PBEsol run on Ti₄GeC₂P in P6̄m2 finished: Hill-averaged shear modulus G_H = 125.5 GPa, VRH Young's modulus = 305.5 GPa, C11 = 318.4 GPa, C12 = 92.86 GPa, C13 = 115.8 GPa, C33 = 338.9 GPa
MACE-MPA-0 (machine-learned potential) run on VCuAu₂ in I4̄m2 (remark: not the ground state) finished: Hill-averaged shear modulus G_H = 41.41 GPa, VRH Young's modulus = 112.5 GPa, C11 = 160.5 GPa, C12 = 120.8 GPa, C13 = 115.6 GPa, C33 = 171.8 GPa
PET-OMat-S (machine-learned potential) run on Ta₄Al₂CN in P3̄m1 finished: Hill-averaged shear modulus G_H = 91.07 GPa, VRH Young's modulus = 234.4 GPa, C11 = 266.6 GPa, C12 = 93.10 GPa, C13 = 167.8 GPa, C33 = 300.5 GPa
PET-OMAD-S (machine-learned potential) run on BaTiAs₂O₈ in P3̄m1 finished: Hill-averaged shear modulus G_H = 27.87 GPa, VRH Young's modulus = 73.32 GPa, C11 = 143.2 GPa, C12 = 98.17 GPa, C13 = 25.66 GPa, C33 = 76.68 GPa
SevenNet-l3i5 (machine-learned potential) run on HfNb2C3 in P-3m1 finished: Hill-averaged shear modulus G_H = 165.7 GPa, VRH Young's modulus = 413.1 GPa, C11 = 478.0 GPa, C12 = 151.1 GPa, C13 = 179.7 GPa, C33 = 464.5 GPa
PET-OMat-S (machine-learned potential) run on AgHg2GaSe4 in I-42m finished: Hill-averaged shear modulus G_H = 15.62 GPa, VRH Young's modulus = 42.00 GPa, C11 = 57.98 GPa, C12 = 39.35 GPa, C13 = 38.72 GPa, C33 = 54.62 GPa
PET-MAD-S 1.6 (machine-learned potential) run on Mo₂Al in Fmmm finished: Hill-averaged shear modulus G_H = 70.67 GPa, VRH Young's modulus = 188.0 GPa, Hill-averaged Poisson ratio = 0.330, longitudinal sound velocity v_l (polycrystalline) = 5.933 km s⁻¹, transverse sound velocity v_t of the polycrystalline aggregate = 2.986 km s⁻¹, elastic-constant Debye temperature T_D = 401.7 K
PET-OMAD-S (machine-learned potential) run on GaAl₂BSb₄ in Amm2 finished: Hill-averaged shear modulus G_H = 29.93 GPa, VRH Young's modulus = 76.37 GPa, Hill-averaged Poisson ratio = 0.276, Vickers hardness (empirical model) = 4.520 GPa, longitudinal sound velocity v_l (polycrystalline) = 4.405 km s⁻¹, transverse sound velocity v_t of the polycrystalline aggregate = 2.451 km s⁻¹
PET-OMat-S (machine-learned potential) run on MnInCd in Pmmm finished: Hill-averaged shear modulus G_H = 45.20 GPa, VRH Young's modulus = 117.7 GPa, largest normal-mode wavenumber at the simulation cell's Brillouin-zone center = 254.7 1/cm, Hill-averaged Poisson ratio = 0.302, longitudinal sound velocity v_l (polycrystalline) = 4.519 km s⁻¹, transverse sound velocity v_t of the polycrystalline aggregate = 2.407 km s⁻¹
rVV10 run on Ag₂ThBr₆ in P3̄1m finished: Hill-averaged shear modulus G_H = 6.93 GPa, VRH Young's modulus = 18.59 GPa, C11 = 32.28 GPa, C12 = 16.38 GPa, C13 = 12.51 GPa
PET-OMat-S+D3(BJ) (machine-learned potential) run on Cs₂K₂Mg₄Sb₃As in I4mm finished: Hill-averaged shear modulus G_H = 12.32 GPa, VRH Young's modulus = 31.22 GPa, largest normal-mode wavenumber at the simulation cell's Brillouin-zone center = 285.8 1/cm, ΔH_mix relative to CsKMg₂Sb₂ (P4mm) and CsKMg₂As₂ (P4mm) = 10.74 meV/atom, Hill-averaged Poisson ratio = 0.267, longitudinal sound velocity v_l (polycrystalline) = 3.198 km s⁻¹
PET-OMat-S (machine-learned potential) run on RuAl₅ in P3̄m1 finished: Hill-averaged shear modulus G_H = 37.31 GPa, VRH Young's modulus = 99.35 GPa, C11 = 149.2 GPa, C12 = 66.08 GPa, C13 = 72.81 GPa, C33 = 164.5 GPa
PET-OMAD-S (machine-learned potential) run on Hf₂Nb₃Pt in R3̄m finished: Hill-averaged shear modulus G_H = 53.06 GPa, VRH Young's modulus = 143.2 GPa, C11 = 217.8 GPa, C12 = 125.7 GPa, C13 = 118.4 GPa, C33 = 264.9 GPa
PET-OMAD-S (machine-learned potential) run on HgCu4 in I4/m finished: Hill-averaged shear modulus G_H = 34.66 GPa, VRH Young's modulus = 95.97 GPa, C11 = 179.7 GPa, C12 = 104.4 GPa, C13 = 130.0 GPa, C33 = 158.3 GPa
PET-OMAD-S (machine-learned potential) run on LiSc₂In in Cmcm finished: Hill-averaged shear modulus G_H = 30.31 GPa, VRH Young's modulus = 76.49 GPa, Hill-averaged Poisson ratio = 0.262, longitudinal sound velocity v_l (polycrystalline) = 4.728 km s⁻¹, transverse sound velocity v_t of the polycrystalline aggregate = 2.686 km s⁻¹, elastic-constant Debye temperature T_D = 322.7 K
r2SCAN run on cotunnite (lead dichloride), 2 GPa finished: Hill-averaged shear modulus G_H = 14.17 GPa, VRH Young's modulus = 38.17 GPa, Hill-averaged Poisson ratio = 0.347, longitudinal sound velocity v_l (polycrystalline) = 3.139 km s⁻¹, transverse sound velocity v_t of the polycrystalline aggregate = 1.520 km s⁻¹; vs measured: PbCl2 (orthorhombic, Pnma) at ambient pressure: shear modulus 10.24 GPa (single crystal, 298 K, isotropic Hill average from single-crystal elastic constants, Brillouin scattering), Poisson's ratio 0.342 (298 K, Hill average of single-crystal constants, Brillouin scattering elastic constants), longitudinal speed of sound 2.698 km/s (298 K, isotropic Hill average from single-crystal constants, Brillouin scattering elastic constants), transverse speed of sound 1.323 km/s (298 K, isotropic Hill average from single-crystal constants, Brillouin scattering elastic constants)